Calculated properties

β-Si<sub>3</sub>N<sub>4</sub>(0001) (6.0 OH/nm², 6.0 NH/nm²), N atom (in C16H40N4Ta, which has no bond to the surface; bonded to C and Ta) of reacted Ta(NtBu)(NEt2)3 (turned into C16H40N4Ta (with H from the slab, with no bond to the surface)), coverage 0.67 per nm² / HSE06 ΔSCF on r2SCAN+rVV10 geometries (remark: its lab check passed, but had no case like this; the surface is metastable, as it has a lower form; other products may be lower) / N 1s binding energy (referenced to the vacuum level of the adsorbate-free surface, calibrated to one measured line) 402.94 eV / XPS chemical shift of N 1s from the substrate component 0.03 eV
bare TiN (100) substrate, N atom (in C9H24N3Zr; bonded to 2 C and Zr, and to Ti of the surface; one of 2 alike) of the adsorbed product of the step Zr(NEtMe)4 → Zr(NEtMe)3* + NEtMe*, coverage 0.86 per nm² / r2SCAN ΔSCF on r2SCAN+rVV10 geometries (remark: its lab check passed, but had no case like this; the product may have lower forms; the hole is probably overscreened in this small cell) / BE(N 1s) relative to the Fermi edge with single-line experimental calibration 399.08 eV / XPS chemical shift of N 1s from the substrate component 1.86 eV / final-state contribution to the N 1s core-level shift relative to the substrate peak 1.04 eV
F-terminated α-cristobalite SiO<sub>2</sub>(101) (4.9 F/nm²), N atom (in C2H6N; bonded to 2 C, and to Si of the surface) of reacted ZrCp(NMe2)3 (split into C9H17FN2Zr (with F from the slab, with no bond to the surface) and C2H6N (on Si)), coverage 0.61 per nm² / r2SCAN ΔSCF on r2SCAN+rVV10 geometries (remark: its lab check passed, but had no case like this; other products may be lower) / N 1s binding energy (referenced to the vacuum level of the adsorbate-free surface, calibrated to one measured line) 404.55 eV
bare cubic TaN(100), distorted, N atom (bonded to C and W, and to Ta of the surface) of intact adsorbed W(NtBu)2(NMe2)2, coverage 0.65 per nm² / PBEsol ΔSCF on r2SCAN+rVV10 geometries (remark: its lab check passed, but had no case like this; the thin slab distorts; the surface is metastable, as it has a lower form; the slab is probably too thin, so it may be 0.4 eV off; at best metastable, as a reacted form is lower; a bond of the surface opens) / BE(N 1s) relative to the Fermi edge with single-line experimental calibration 397.83 eV / XPS chemical shift of N 1s from the substrate component -0.80 eV
bare Ge(100), with buckled dimers (p(2×2)), N atom (bonded to 2 C and Hf) of intact adsorbed HfCp(NMe2)3, coverage 0.78 per nm² / HSE06 ΔSCF on r2SCAN+rVV10 geometries (remark: its lab check passed, but had no case like this; partly dissociated, with a bond stretched by over 18%) / N 1s binding energy (referenced to the vacuum level of the adsorbate-free surface, calibrated to one measured line) 402.93 eV
bare Cu(100) surface, N atom (bonded to 2 H and C, and to Cu of the surface) of intact adsorbed aniline, coverage 0.99 per nm² / r2SCAN ΔSCF on r2SCAN+rVV10 geometries (remark: its lab check passed, but had no case like this) / BE(N 1s) relative to the Fermi edge with single-line experimental calibration 400.58 eV
Ru(0001), with a full layer of H in fcc hollows, N atom (in C16H41HfN4, which has no bond to the surface; bonded to 2 C and Hf; one of 3 alike) of reacted Hf(NEt2)4 (turned into C16H41HfN4 (with H from the slab, with no bond to the surface)), coverage 0.63 per nm² / r2SCAN ΔSCF on r2SCAN+rVV10 geometries (remark: its lab check passed, but had no case like this; other products may be lower; the hole is probably overscreened in this small cell) / BE(N 1s) relative to the Fermi edge with single-line experimental calibration 398.61 eV
nitrided SiO2 on the polar faces of 4H-SiC, N atom (bonded to 1 H at 1.02 Å and 3 Si at 1.87 to 1.94 Å; bonded to the added H; 1.0 Å into the 4H-SiC from the interface at the C face (000-1) of 4H-SiC) at interstitial H (charge +1; at the interface at the C face (000-1) of 4H-SiC) in a stack / PBEsol ΔSCF on HSE06 geometries (remark: atoms' shifts narrowly missed their lab check; one small model of the interface) / N 1s BE (vs. 4H-SiC VBM, calibrated to one measured line) 399.28 eV